First-principles data

compound, symmetry, functional, result
CeTiO₃Br, "C2/m, monoclinic", r²SCAN+U, unsigned quadrupole coupling constant (QCC) of Br 26.5 MHz; maximum bromine nuclear quadrupole resonance (NQR) frequency 15.1 MHz
RbSrSbS₄, "P2₁/m, monoclinic", r²SCAN+rVV10, unsigned quadrupole coupling constant (QCC) of Sr 26.5 MHz; maximum strontium nuclear quadrupole resonance (NQR) frequency 4.12 MHz; V_zz(Sb) -2.41 ×10²¹ V/m²; antimony electric field gradient (EFG) asymmetry parameter 0.38; unsigned quadrupole coupling constant (QCC) of Sb 31.7 MHz; maximum antimony nuclear quadrupole resonance (NQR) frequency 9.26 MHz
Ba3NiGe2O8, P-3m1, r²SCAN+U, unsigned quadrupole coupling constant (QCC) of Ge 34.6 MHz; maximum germanium nuclear quadrupole resonance (NQR) frequency 5.77 MHz
Zn₂InGa₆, "P4/mmm, tetragonal", r2SCAN meta-GGA, unsigned quadrupole coupling constant (QCC) of In 118 MHz; maximum indium nuclear quadrupole resonance (NQR) frequency 19.7 MHz
ScMoGe, "P4/nmm, tetragonal", r2SCAN meta-GGA, unsigned quadrupole coupling constant (QCC) of Ge 11.8 MHz; maximum germanium nuclear quadrupole resonance (NQR) frequency 1.96 MHz
MnCrBr6, C2/m, r²SCAN+U+rVV10, unsigned quadrupole coupling constant (QCC) of Cr 1.16 MHz; maximum chromium nuclear quadrupole resonance (NQR) frequency 0.637 MHz
Nb₆NiRu, "I4/mmm, tetragonal", r2SCAN meta-GGA, unsigned quadrupole coupling constant (QCC) of Ru 136 MHz; maximum ruthenium nuclear quadrupole resonance (NQR) frequency 40.7 MHz
RbKMnCl6, P312, r²SCAN+U+rVV10, unsigned quadrupole coupling constant (QCC) of K 2.82 MHz; maximum potassium nuclear quadrupole resonance (NQR) frequency 1.41 MHz; V_zz(Mn) -0.192 ×10²¹ V/m²; manganese electric field gradient (EFG) asymmetry parameter 0.00; unsigned quadrupole coupling constant (QCC) of Mn 1.53 MHz; maximum manganese nuclear quadrupole resonance (NQR) frequency 0.460 MHz
NaSrLaF₆, "P3, trigonal", r2SCAN meta-GGA, unsigned quadrupole coupling constant (QCC) of Sr 7.05 MHz; maximum strontium nuclear quadrupole resonance (NQR) frequency 1.18 MHz; V_zz(La) -2.87 ×10²¹ V/m²; lanthanum electric field gradient (EFG) asymmetry parameter 0.00; unsigned quadrupole coupling constant (QCC) of La 14.3 MHz; maximum lanthanum nuclear quadrupole resonance (NQR) frequency 3.06 MHz
Ca₃CrN₃, "P6₃/m, hexagonal", r2SCAN meta-GGA, unsigned quadrupole coupling constant (QCC) of Cr 49.7 MHz; maximum chromium nuclear quadrupole resonance (NQR) frequency 24.8 MHz; V_zz(N) 3.61 ×10²¹ V/m²; nitrogen electric field gradient (EFG) asymmetry parameter 0.48; unsigned quadrupole coupling constant (QCC) of N 1.79 MHz; maximum nitrogen nuclear quadrupole resonance (NQR) frequency 1.55 MHz
Ti2Pd2InBi, I-42d, r2SCAN meta-GGA, unsigned quadrupole coupling constant (QCC) of In 26.1 MHz; maximum indium nuclear quadrupole resonance (NQR) frequency 4.35 MHz; V_zz(Bi) 4.97 ×10²¹ V/m²; bismuth electric field gradient (EFG) asymmetry parameter 0.00; unsigned quadrupole coupling constant (QCC) of Bi 50.7 MHz; maximum bismuth nuclear quadrupole resonance (NQR) frequency 8.45 MHz
Rb₃La₃ZrTe₈, "R-3m, rhombohedral", r²SCAN+rVV10, unsigned quadrupole coupling constant (QCC) of La 15.7 MHz; maximum lanthanum nuclear quadrupole resonance (NQR) frequency 3.36 MHz; V_zz(Zr) -0.59 ×10²¹ V/m²; zirconium electric field gradient (EFG) asymmetry parameter 0.00; unsigned quadrupole coupling constant (QCC) of Zr 2.50 MHz; maximum zirconium nuclear quadrupole resonance (NQR) frequency 0.750 MHz